First-principles data

A neutral missing selenium atom in monoclinic K2Se5Sn2 in C2/c (Se-rich) was studied in r2SCAN+rVV10, where its E_form equals 1.22 eV. A neutral missing gallium atom in cubic GaPt7 in Fm-3m (Ga-rich) was studied in r²SCAN, where its E_form equals 2.11 eV. Within r²SCAN, a neutral missing zinc atom in orthorhombic Au3Ba3Zn in Imm2 (Zn-rich) is found to have an E_form of 0.42 eV. Within r2SCAN+U, a neutral missing oxygen atom in hexagonal Cr3Li2O8Sb in P63mc (O-rich) is found to have an E_form of 4.64 eV. A neutral missing tellurium atom in monoclinic CaTe4Y2 in P2/m (Te-rich) was studied in r2SCAN+rVV10, where its E_form equals 3.60 eV. Within r²SCAN, a neutral missing lanthanum atom in trigonal GdLa2O3 in P-3m1 (La-rich) is found to have an E_form of 1.48 eV. Within r²SCAN, a neutral missing nitrogen atom in rhombohedral N4Sc3Zr2 in R-3m (N-rich) is found to have an E_form of 3.99 eV. A neutral Mn vacancy in ScMnPt2 in P4/mmm (Mn-rich) was studied in r²SCAN, where its E_form equals 1.44 eV. Within r2SCAN+rVV10, a neutral missing tellurium atom in defect chalcopyrite CdIn2Te4 (Te-rich) is found to have an E_form of 2.02 eV. A neutral missing tellurium atom in tetragonal Ga4GeSb2Te in I-42m (Te-rich) was studied in r2SCAN+rVV10, where its E_form equals 3.39 eV. Within r2SCAN+U, a neutral O vacancy in NiC2O4 in P21/c (O-rich) is found to have an E_form of 4.93 eV. A neutral O vacancy in Bi2WO6 in Aea2 (O-rich) was studied in r²SCAN, where its E_form equals 3.85 eV. A neutral missing sulfur atom in tetragonal STeZn2 in I-42d (S-rich) was studied in r2SCAN+rVV10, where its E_form equals 3.97 eV. A neutral Sc vacancy in ScMoO4 in P-1 (Sc-rich) was studied in r²SCAN, where its E_form equals 7.08 eV. A neutral Sn vacancy in Li2SnSe3 in Cc (Sn-rich) was studied in r2SCAN+rVV10, where its E_form equals 3.14 eV. Within r²SCAN, a neutral O vacancy in Ba3Ta2O7 in I4/mmm (O-rich) is found to have an E_form of 6.44 eV. A neutral missing nitrogen atom in rhombohedral Hf5N3Sn2 in R-3m (N-rich) was studied in r²SCAN, where its E_form equals 3.20 eV. A neutral missing zinc atom in monoclinic Al2S5Zn2 in C2 (Zn-rich) was studied in r²SCAN, where its E_form equals 4.12 eV. Within r²SCAN, a neutral missing iridium atom in orthorhombic IrMnSi in Pnma (Ir-rich) is found to have an E_form of 2.91 eV. A neutral S vacancy in Li4Zr3S8 in R-3m (S-rich) was studied in r²SCAN, where its E_form equals 2.52 eV. A neutral missing oxygen atom in 6H-MnO3Sr (O-rich) was studied in r²SCAN, where its E_form equals 2.77 eV. A neutral missing antimony atom in monoclinic CdS4Sb2 in C2/m (Sb-rich) was studied in r2SCAN+rVV10, where its E_form equals 2.55 eV. Within r2SCAN+U, a neutral missing oxygen atom in rhombohedral Mn3O6Te in R-3 (O-rich) is found to have an E_form of 3.21 eV. A neutral missing nitrogen atom in orthorhombic Mo4N3 in Imm2 (N-rich) was studied in r²SCAN, where its E_form equals 1.63 eV. Within r²SCAN, a neutral missing copper atom in orthorhombic Cu2In2MgS5 in C2221 (Cu-rich) is found to have an E_form of 0.81 eV. A neutral missing nitrogen atom in trigonal N2SrZn2 in P-3m1 (N-rich) was studied in r²SCAN, where its E_form equals 1.89 eV.